First-principles data

reaction Si2H6* + F* → SiH3SiH2* + HF* on Mo/Si-terminated tetragonal MoSi2(110)
functional: rev-vdW-DF2
remark: not checked against measurements; an adsorbate has partly split
ΔE_rxn (species adsorbed separately): 0.63 eV

reaction CHCC* → CCC* + H* on Al-terminated D023-ZrAl3(110)
functional: r²SCAN+rVV10//rev-vdW-DF2
remark: not checked against measurements
ΔE_rxn (species adsorbed separately): -0.30 eV

vitreous Hf2Si2O5N2, reaction Hf-O + HBr → Hf-Br + H-O of one molecule with one Hf-O bond, Hf bonded to 5 O and 1 N is attacked and O bonded to 1 Si and 2 Hf leaves, its remaining bonds at 94° and 162° to the one 2.01 Å bond chosen for a low TS
functional: r²SCAN+rVV10
remark: this method missed its lab check on reaction energies; a learned potential made the glass; other bonds change too; the search is unsure in glasses with a metal; the molecule falls apart with no barrier
net reaction energy E_rxn (reference: molecule in vacuum and empty glass matrix, negative values favorable): 0.09 eV

H transfer from adsorbed CH3CH2OH to the surface, leaving adsorbed CH3CHOH, on Ir(111) already bearing 1.9 MeCp ligands per square nanometer, 1.61 nm² of surface per periodic cell
functional: optB88-vdW//rev-vdW-DF2
remark: not checked against measurements
ΔE_rxn (species adsorbed separately): -0.13 eV

reaction AlH(CH3)2* → AlH(CH3)* + CH3* on Al/Sc-terminated Al3Sc(111) precovered with 2.5 Me-amd per nm², 2.03 nm² cell, Me-amd: N,N'-dimethylacetamidinate
functional: r²SCAN+rVV10//rev-vdW-DF2
remark: this method puts whole depositions too far uphill
ΔE_rxn (species adsorbed separately): 0.27 eV

hydroxylated (010) surface of β-Ga2O3 with terminal and bridging OH densities of 5.8 and 5.8 nm⁻², respectively, reaction O-H* + Ga(acac)3 → O-Ga(acac)2* + Hacac (first ligand exchange), cell cross-section 1.37 nm² parallel to the surface
functional: r²SCAN+rVV10
remark: not checked against measurements
reaction energy after desorption of the gaseous product, relative to the separated reactants: -0.04 eV
E(separated products, best site found) − E(separated reactants): -0.94 eV
reaction energy ΔE, separated reactants → adsorbed products (before desorption): -1.12 eV
product desorption energy: 1.08 eV

reaction H2* → 2 H* on Si-terminated tetragonal WSi2(112) precovered with 4.8 CH per nm², 1.24 nm² of surface per periodic cell
functional: optB88-vdW//rev-vdW-DF2
remark: not checked against measurements; the surface itself rearranges
ΔE_rxn (species adsorbed separately): -1.32 eV

reaction CNH* → NH* + C* on Al/Cu-terminated η2-CuAl(001) (axes b < c < a)
functional: RPBE//rev-vdW-DF2
remark: not checked against measurements
ΔE_rxn (species adsorbed separately): -0.29 eV